First-principles data

As measured, KF (Fm-3m) has a formation enthalpy of -134.5 kcal/mol (298 K). When KF in Fm-3m is calculated with PBE+D3(BJ) (remark: doubtful: it includes the strain energy of another functional's geometry), the ΔE_f is -2.8 eV/atom.
We ran DFT (PBEsol) on Ba2HF3 in R3m and found that its ΔE_f is -3.0 eV/atom.